Crystal & Space group & System & Theory & Remark & Result \\
\hline
Zr(CH3)Cp2Cl adsorbed on Al-terminated D023-ZrAl3(110) & - & - & rev-vdW-DF2 & - & net Bader charge on the adsorbate -0.16 e; work function change on adsorption (one adsorbate per 2.45 nm²) -0.52 eV; highest harmonic wavenumber of the adsorbate 3161 cm-1 \\
zinc-blende GeSi & #216 & cadmium-on-silicon substitution, ordered model, charge -2, no free-carrier scattering, 1e20 defects/cm³ & HSE06 (partly with r²SCAN force constants) + T-matrix and Boltzmann transport & the same calculation in r2SCAN missed its lab check on dopants that give free carriers; the real, disordered material conducts heat much less well & lattice thermal conductivity at 200 K 59.1 W/(m K); lattice thermal conductivity at 400 K 35.0 W/(m K); lattice thermal conductivity at 600 K 26.6 W/(m K) \\